We ran r2SCAN on Y3Au4Sn4 [Immm] and found that its CIELAB lightness is 77, its a* value is 2, its colour coordinate b* is -1 and its C*ab is 2.
When orthorhombic Al2GaPt8 [Immm, no. 71] is calculated with r2SCAN, the CIELAB lightness is 82, the a* value is -1, the colour coordinate b* is 3 and the C*ab is 3.
We ran r2SCAN on ScZrCS [P63mc] and found that its CIELAB lightness is 69, its a* value is -4, its colour coordinate b* is -7 and its C*ab is 8.
When Ta3VCr7Al [P3m1] is calculated with r2SCAN, the CIELAB lightness is 82, the a* value is 0.00, the colour coordinate b* is -1 and the C*ab is 1.
When tetragonal Ag3AlGa4La2 [P-4m2, no. 115] is calculated with r2SCAN, the CIELAB lightness is 78, the a* value is 3, the colour coordinate b* is 1 and the C*ab is 3.
When delta-Al3Pd2 is calculated with r2SCAN, the CIELAB lightness is 77, the a* value is -2, the colour coordinate b* is 14 and the C*ab is 14.
We ran r2SCAN on Y2RuAg [Fm-3m] and found that its CIELAB lightness is 77, its a* value is 0.00, its colour coordinate b* is 4 and its C*ab is 4.
When cubic La3Rh4Sn4 [I-43m, no. 217] is calculated with r2SCAN, the CIELAB lightness is 78, the a* value is -1, the colour coordinate b* is 3 and the C*ab is 3.
We ran r2SCAN on Sc2Zn5Al [Amm2] and found that its CIELAB lightness is 81, its a* value is 3, its colour coordinate b* is 4 and its C*ab is 5.
We ran r2SCAN on hexagonal Al6BaCo2Ga3 [P6/mmm, no. 191] and found that its CIELAB lightness is 79, its a* value is 3, its colour coordinate b* is 1 and its C*ab is 3.
When orthorhombic AgBaZn2 [Pmmn, no. 59] is calculated with r2SCAN, the CIELAB lightness is 83, the a* value is -3, the colour coordinate b* is 12 and the C*ab is 12.
We ran r2SCAN on tetragonal CuNbSi [P4/nmm, no. 129] and found that its CIELAB lightness is 76, its a* value is 2, its colour coordinate b* is 1 and its C*ab is 2.
We ran r2SCAN on Pd4Pt2Zn [C2/m] and found that its CIELAB lightness is 87, its a* value is 1, its colour coordinate b* is 4 and its C*ab is 4.
We ran r2SCAN on tetragonal AgCu4 [P4/nmm, no. 129] and found that its CIELAB lightness is 87, its a* value is 2, its colour coordinate b* is 6 and its C*ab is 6.
When tetragonal Mn2VZn [P4/mmm, no. 123] is calculated with r2SCAN, the CIELAB lightness is 76, the a* value is 0.00, the colour coordinate b* is -2 and the C*ab is 2.
We ran r2SCAN on tetragonal Ru2Si2Zr [I4/mmm, no. 139] and found that its CIELAB lightness is 72, its a* value is 2, its colour coordinate b* is -2 and its C*ab is 3.
We ran r2SCAN on CaPt4In6 [P-6m2] and found that its CIELAB lightness is 85, its a* value is -1, its colour coordinate b* is 15 and its C*ab is 15.
We ran r2SCAN on orthorhombic MoNb3Ru2 [Cmmm, no. 65] and found that its CIELAB lightness is 84, its a* value is -2, its colour coordinate b* is 2 and its C*ab is 3.
When monoclinic GaNi4Ta [C2/m, no. 12] is calculated with r2SCAN, the CIELAB lightness is 75, the a* value is -1, the colour coordinate b* is -2 and the C*ab is 2.
When orthorhombic CaCu3Y [Cmcm, no. 63] is calculated with r2SCAN, the CIELAB lightness is 84, the a* value is 4, the colour coordinate b* is 15 and the C*ab is 15.
We ran r2SCAN on Mg3Ni2In [Fd-3m] and found that its CIELAB lightness is 85, its a* value is 3, its colour coordinate b* is 4 and its C*ab is 5.
When Zr2Pd2Cu [P4/mbm] is calculated with r2SCAN, the CIELAB lightness is 76, the a* value is 0.00, the colour coordinate b* is 1 and the C*ab is 1.
We ran r2SCAN on LaYAgAl [F-43m] and found that its CIELAB lightness is 76, its a* value is 2, its colour coordinate b* is -2 and its C*ab is 3.
We ran r2SCAN on Mg2Hf2Ir3 [R-3m] and found that its CIELAB lightness is 76, its a* value is -2, its colour coordinate b* is 12 and its C*ab is 13.
We ran r2SCAN on tetragonal GaPt6Sn [I-42m, no. 121] and found that its CIELAB lightness is 84, its a* value is -2, its colour coordinate b* is 1 and its C*ab is 3.
When tetragonal CaGaGePt2 [P4/nmm, no. 129] is calculated with r2SCAN, the CIELAB lightness is 86, the a* value is -1, the colour coordinate b* is 12 and the C*ab is 12.
We ran r2SCAN on tetragonal GeSn2Y [P4/mmm, no. 123] and found that its CIELAB lightness is 87, its a* value is 0.00, its colour coordinate b* is 1 and its C*ab is 1.
We ran r2SCAN on hexagonal GeSc2Te [P6_3/mmc, no. 194] and found that its CIELAB lightness is 69, its a* value is 5, its colour coordinate b* is -2 and its C*ab is 5.
We ran r2SCAN on hexagonal Nb4S8Sb [P6_3/mmc, no. 194] and found that its CIELAB lightness is 68, its a* value is -1, its colour coordinate b* is -1 and its C*ab is 2.
When ScAg2 [Cmcm] is calculated with r2SCAN, the CIELAB lightness is 74, the a* value is 5, the colour coordinate b* is 3 and the C*ab is 6.
When orthorhombic Ga2TaZr [Pnma, no. 62] is calculated with r2SCAN, the CIELAB lightness is 76, the a* value is 2, the colour coordinate b* is 3 and the C*ab is 4.
We ran r2SCAN on hexagonal In2La [P6/mmm, no. 191] and found that its CIELAB lightness is 79, its a* value is 2, its colour coordinate b* is 5 and its C*ab is 5.